Formula, System, Theory, Remark, "E_slab+ads − E_slab − E_ads,free [eV]"
Hf(OtBu)4 adsorbed on amorphous Al2O3 with 7.2 OH per nm², "coverage 0.45 per nm², intact", RPBE-D3//r2SCAN+rVV10, "not checked against measurements; partly dissociated, with a bond stretched by over 18%; one small patch, and a learned potential made the glass; the surface is metastable, as it has a lower form; a bond of the surface opens", -1.65
NH3 adsorbed on α-cristobalite SiO2(101) with 4.9 Si-CH3 per nm², "coverage 0.61 per nm², intact", rev-vdW-DF2//r2SCAN+rVV10, not checked against measurements, -0.21
"Si2Cl6/Si(111):H, with each top-layer Si bonded to a single H", "coverage 0.87 per nm², intact", r2SCAN+rVV10, not checked against measurements, -0.31
"pyridine adsorbed on hydroxylated monoclinic HfO2(001), with 7.6 bridging OH per nm²", "coverage 0.95 per nm², intact", RPA@PBEsol//r2SCAN+rVV10, not checked against measurements, -0.96